Calculations on the (1 0 0) HfTi₂Al₂ surface [P4/mbm] (14.7 Å film) with DFT-r2SCAN yield a density of states within about 0.2 eV of the Fermi level of 1.023 states/eV per atom.
Calculations on a Se(Te) center in Sc₆IrTe₂ [P31m] (1 in 12) with vdW-DF3-opt2 yield a density of states within about 0.4 eV of the Fermi level of 0.987 states/eV per atom.
Calculations on NiC₂N₂S₂ [C2/m] with r2SCAN+rVV10 yield a net moment of 0.29 μB per atom.
With DFT (LDA), we obtain for RhPtNiGa [F-43m] a density of states within about 0.2 eV of the Fermi level of 1.260 states/eV per atom, a mean Fermi velocity of 1.820 10⁵ m/s, a spin polarisation near the Fermi level of -44.83 % and a largest spin moment on one atom of 0.447 μB.
With r2SCAN+D3(BJ), we obtain for the (001) surface of Ti4Nb3 [I4/mmm] (11.1 Å film) a density of states within about 0.2 eV of the Fermi level of 1.581 states/eV per atom.
With DFT-r2SCAN, we obtain for a Reᵢ× center in MgAcReO₆ [P312] (27-atom cell) a largest shift of a host atom of 2.706 Å.
Calculations on the (11-20) YLuO₃ surface [R3c] (5.7 Å film) with r2SCAN+D3(BJ) yield a surface energy of 1.47 J/m².
With DFT-HSE06, we obtain for a V(Ge)× center in InGeBr₃ [P-1] (30-atom cell) a theoretical widest gap near the Fermi level of 1.832 eV and a theoretical gap between filled and empty levels of 1.832 eV.
Experiment gives InGaP2 (phase not stated) a band gap of 1.83 eV (p-type layer in tandem cell). Calculations on the (0 1 0) InGaP₂ surface [Cm] (4.0 Å film) with HISS yield a theoretical band gap of 2.76 eV.
With DFT-PBEsol, we obtain for the (001) surface of Mn3Si [Pmmn] (12.7 Å film) (remark: doubtful) a surface energy of 2.60 J/m².
With optB88-vdW, we obtain for the (10-10) Sc₃Pt₂Ga₃ surface [P-62m] (18.3 Å film) a density of states within about 0.2 eV of the Fermi level of 0.593 states/eV per atom.
Calculations on MoNi6Al [P4/mmm] with BEEF-vdW yield a density of states within about 0.4 eV of the Fermi level of 0.819 states/eV per atom.
With PET-OMAD-S (machine-learned potential), we obtain for an As(S) center (site 1 of 7) in Nb₂Mo₂S₇Se [P3m1] (1 in 21) (remark: doubtful: it includes the strain energy of another functional's geometry) a substitution energy of 2.05 eV.
Calculations on the (1 0 0) Zr₃Ta₂C₅ surface [C2/m] (4.7 Å film) with DFT-r2SCAN yield a density of states within about 0.2 eV of the Fermi level of 0.891 states/eV per atom.
Calculations on a Hf(In) center (site 2 of 2) in In₂Al₂BAs₅ [R3m] (1 in 8) with PBE0 yield a theoretical widest gap near the Fermi level of 0.492 eV and a theoretical gap between filled and empty levels of 0.000 eV.
Calculations on RhSb₃Se₃S₅ [Cm] with r2SCAN+D3(BJ) yield a density of 5.195 g/cm³, a mean distance to the nearest neighbour of 2.512 Å, a lattice constant a of 12.55 Å, a lattice constant b of 7.336 Å, a lattice constant c of 7.323 Å and a β of the conventional cell of 124.8 °.
Calculations on the (110) surface of AgBO2 [I-42d] (8.2 Å film) with DFT (LDA) yield an electron affinity of 4.69 eV.
With MACE-MPA-0 (machine-learned potential), we obtain for BaPb₃Ti₂Nb₂O₁₂ [I4mm] an energy of formation of -2.48 eV per atom.
Calculations on Hf₄CoAg [P4/mmm] with DFT-PBEsol yield a density of states within about 0.4 eV of the Fermi level of 0.744 states/eV per atom, a largest spin moment on one atom of 0.000 μB and a spin polarisation near the Fermi level of -5.81 %.
Calculations on a V(N)× center (site 4 of 8) in Y₃Sc₂In₃N₈ [Cm] (32-atom cell, from the pure elements) with MACE-MPA-0 (machine-learned potential) yield a defect formation energy of 1.98 eV.
With DFT-HSE06, we obtain for an As(Te) center (site 2 of 2) in Ag₂ZnSnSTe₃ [Cm] (1 in 12) (remark: doubtful: it includes the strain energy of another functional's geometry) a substitution energy of 1.09 eV.
Calculations on a Li(Al) center in Pt₃Al [I4/mcm] (1 in 8) with OFR2 (remark: doubtful: it includes the strain energy of another functional's geometry) yield a substitution energy of 1.55 eV.
With DFT-r2SCAN, we obtain for the (0 0 1) CsO₄Br surface [I4₁/amd] (18.5 Å film) an electron affinity of 3.39 eV.
With DFT-PBEsol, we obtain for a Ni(Ge) center (site 1 of 2) in Pd₂Ge [P31m] (1 in 9) a density of states within about 0.4 eV of the Fermi level of 0.496 states/eV per atom, a spin polarisation near the Fermi level of -11.39 %, a net spin moment of the cell of 0.862 μB and a largest spin moment on one atom of 0.498 μB.